Calculated properties

We ran HSE on CaMg₃SiN₄ (110) (space group I4₁/a, #88) (terminated by N over Ca, Ca and N, from the bulk band edges) and found that its electron affinity is 0.8 eV.
When the (10-11) surface of Al6Ge5 (space group R-3c) (ending in Al over Al and Ge, from the bulk band edges) is calculated with HSE, the electron affinity is 3.8 eV.